Calculated properties

Within r2SCAN, monoclinic intermetallic Sc<sub>5</sub>TiRu<sub>8</sub>In<sub>2</sub> (P2/m) is found to have an average distance from the Ti site to its 8 nearest neighbors of 2.688 Å.